When a Ga atom (bonded to 4 O at 1.83 to 1.87 Å) (the higher in coupling of 2 such) in a-InGaZnO4 at a low density of 4.75 g/cm³ (defect-free, quenched sample 5) is calculated with LAK on r2SCAN geometries (remark: such values missed their lab check; a learned potential made the glass), the ⁷¹Ga NMR quadrupolar coupling parameter C_Q is 7.7 MHz.

We ran transition-state theory on r2SCAN+rVV10 on the reaction MoO2(acac)2 → C10H13MoO6* + H* (by C-H scission; MoO2(acac)2 = bis(acetylacetonato)dioxomolybdenum) at a full inhibitor layer of (dimethylamino)trimethylsilane (bound by SiMe3(NMe2) → SiC5H14N* + ½ H2; 2.0 per nm²), less one molecule per cell, on Mo (110), bare (1.54 nm² cell, gas at 10 Pa) (remark: not checked against measurements; with estimated vibrations) and found that its log10 of the net rate per site in s⁻¹ at 150 °C, ignoring competing reactions is 4.2, its log10 of the net rate per site in s⁻¹ at 250 °C, ignoring competing reactions is 4.1 and its log10 of the net rate per site in s⁻¹ at 350 °C, ignoring competing reactions is 4.1.

When C_{N} in β-silicon nitride (P6_3/m) (in its lowest form at each charge) is calculated with hybrid DFT (HSE06) (remark: not checked against measurements), the lowest principal value of the defect elastic dipole, q = +1, Fermi energy at the valence-band maximum (expansion positive) is -13.2 eV, the middle of the three eigenvalues of the elastic dipole P, charge state q = +1, Fermi level pinned at the VBM, P > 0 for expansion is 9.1 eV and the maximum eigenvalue of the elastic dipole tensor Pij for q = +1 and EF = E_VBM (positive = expansive) is 9.1 eV.

We ran PBEsol + Boltzmann transport with a constant relaxation time on shandite Sn2Ni3S2 (r2SCAN structure) (remark: the same calculation in r2SCAN missed its lab check on Hall coefficients for a constant mean free path) and found that its ordinary Hall effect (OHE) coefficient in a weak a-axis magnetic field at 295 K (negative for electrons) is -13.2 ×10⁻¹⁰ m³/C, its ordinary weak-field Hall coefficient at 295 K with the field along the c axis (negative for electron-like carriers) is -17.9 ×10⁻¹⁰ m³/C and its directionally averaged low-field Hall coefficient R0 at T = 295 K is -14.8 ×10⁻¹⁰ m³/C.

When gaseous Ta(NtBu) (name: (tert-butylimido)tantalum) is calculated with ωB97M-V//ωB97X-D3(BJ), the spin multiplicity of the lowest electronic state is 2.

We ran r2SCAN+rVV10 in VASP on Ru(EtCp)2 adsorbed on a free monolayer of MoS2 (coverage 0.72 per nm², intact) (remark: not checked against measurements) and found that its adsorption energy (negative if bound) is -0.73 eV.

When the dissociation step *SiClCH3 → *CH3 + *SiCl on the (111) facet of Ir is calculated with optB88-vdW//rev-vdW-DF2 (remark: not checked against measurements), the reaction energy with each species adsorbed separately is 0.01 eV.

When a Si atom (bonded to 3 C and Cl) of intact adsorbed SiMe3Cl on pristine (001) facet of C54-type TiSi2 (coverage 0.64 per nm²) is calculated with r2SCAN on r2SCAN+rVV10 geometries (remark: the thin slab distorts; the surface is metastable, as it has a lower form; at best metastable, as a reacted form is lower), the Bader atomic charge q(Si) in the electronic ground state is 2.78 e, the q_Bader(Si) with the core hole (hole charge included) is 1.75 e and the Bader electrons gained by the adsorbate upon core-hole creation (overestimates the charge transfer) is 0.65.

We ran RPBE//r2SCAN+rVV10 on the etch step *Al + *NH2 + HCl(g) → *Al-Cl + NH3(g) (HCl turning NH2 into NH3) on AlN(0001) with a mixed 3:1 NH2:NH3 termination covering all outermost Al atoms (1.00 nm² cell) (remark: not checked against measurements; the polar slab has an unscreened field) and found that its ΔEr for the most favorable site identified (isolated reactants → isolated products) is -1.01 eV and its reaction energy ΔEr (free reactants to adsorbed products, desorption excluded) is -0.65 eV.

When O on C's site next to Sn on C's site in C (Fd-3m) (charge 0, atom: C with 3 C at 1.49 to 1.56 Å and 1 Sn at 2.24 Å, 2.2 Å from the defect) is calculated with PBEsol ΔSCF on r2SCAN geometries (remark: such values missed their lab check), the change in carbon 1s binding energy from its perfect-crystal value is -2.26 eV.

When a regular Si-O bond near the interface of amorphous La2O3 on amorphous SiO2 (2.7 Å into the amorphous SiO2 from interface 1, total charge 0, reaction: Si-O + H2O → Si-OH + H-O) is calculated with r2SCAN+rVV10 (remark: one path at one site in one model; more than one step, with one saddle converged; not checked against measurements), the barrier for the forward reaction is 0.09 eV and the backward barrier is 1.66 eV.

We ran scalar-relativistic ωB97M-V on an isolated He⁰–Br⁰ atom pair (lowest electronic state found, relative to the separate atoms) (remark: not checked against measurements) and found that its interatomic potential energy U(r) at r = 0.3 Å is 595.3 eV, its interatomic potential energy U(r) at r = 0.35 Å is 421.3 eV, its interatomic potential energy U(r) at r = 0.4 Å is 310.5 eV, its interatomic potential energy U(r) at r = 0.45 Å is 234.0 eV, its interatomic potential energy U(r) at r = 0.5 Å is 178.0 eV and its interatomic potential energy U(r) at r = 0.6 Å is 104.3 eV.